When a Zn atom (neighbours O at 1.95, 1.95 and 2.00 Å; H at 1.58 Å; nearest metal Zn at 2.83 Å; 1.58 Å from the defect) at an O vacancy holding two H (charge 0; as two H on metals; the missing O was bonded to 1 In and 3 Zn; nearest metals Zn at 1.9 Å, Zn at 2.1 Å, Zn at 2.2 Å, In at 2.3 Å and Zn at 3.0 Å) in amorphous indium-zinc oxide (1:3 In:Zn) is calculated with DFT (r2SCAN) (remark: not checked against measurements; a learned potential made the glass; with the core hole its sign may differ), the initial-state Zn 1s binding energy relative to the average for zinc in the defect-free film is 0.62 eV and the ΔE$_B$(Zn 1s, initial state) with respect to the same site in the defect-free cell is 0.46 eV.